Computed values

AsGeInS (No. 156); r²SCAN+rVV10; rms displacement along one axis at 0 K (In): 0.043 Å; rms displacement along one axis at 0 K (Ge): 0.044 Å; rms displacement along one axis at 0 K (As): 0.044 Å; rms displacement along one axis at 0 K (S): 0.054 Å